DFT results

YNi12B6 [R-3m]; DFT (PBE); ΔE_f: -0.39 eV/atom
Pb3GeSe4, sheet; DFT (r2SCAN) (remark: doubtful: it includes the strain energy of another functional's geometry); ΔE_f: -0.25 eV/atom